DFT results

[r2SCAN meta-GGA] CaN2 (R-3m, no. 166): cohesive energy of the solid = 4.42 eV/atom